Computed values

## Rh(acac)3 adsorbed on Rh(211) precovered with 5.6 NH per nm², 1.78 nm² cell, acac: acetylacetonate
r2SCAN+rVV10//rev-vdW-DF2 results
remark: the same calculation in rev-vdW-DF2 missed its lab check on clean surfaces; the slab's lower magnetic state isn't used; it binds differently on the clean surface
ΔΔE_ads vs. clean surface (positive = weaker binding): 1.83 eV

## HI adsorbed on Ru(0001) precovered with 1.9 (Cp) per nm², 1.59 nm² cell
RPBE//rev-vdW-DF2 results
remark: the same calculation in rev-vdW-DF2 missed its lab check on clean surfaces; an adsorbed state may be short-lived; the clean surface's cell may differ in width
ΔΔE_ads vs. clean surface (positive = weaker binding): 0.25 eV

## HCOOH adsorbed on Mo(110) precovered with 2.3 (Cp) per nm², 1.75 nm² cell
optB88-vdW//rev-vdW-DF2 results
remark: the same calculation in rev-vdW-DF2 missed its lab check on clean surfaces; the clean surface's cell may differ in width
ΔΔE_ads vs. clean surface (positive = weaker binding): 0.00 eV

## CH3 adsorbed on Si-terminated CoSi2(111) precovered with 3.4 (EtCp) per nm², 1.49 nm² cell
optB88-vdW//rev-vdW-DF2 results
remark: the same calculation in rev-vdW-DF2 missed its lab check on clean surfaces; the layer has a lower arrangement that the search missed; the clean surface's cell may differ in width
ΔΔE_ads vs. clean surface (positive = weaker binding): -0.03 eV